{"compound": "ordered Ga0.25Al0.75N", "space_group": "P3m1", "system": "+1.5% equibiaxial strain in (0001)", "method": "PBEsol", "volume per atom [Å^3/atom]": 10.9}
{"compound": "Fe2IP", "space_group": "P-6m2", "method": "PET-OMat-S (machine-learned potential)", "elastic tensor component C44 [GPa]": 12.47, "Poisson's ratio (Voigt–Reuss–Hill average)": 0.314, "polycrystalline longitudinal sound velocity [km/s]": 3.606, "transverse sound velocity vt of the polycrystalline aggregate [km/s]": 1.879, "Debye temperature (elastic) [K]": 242.7}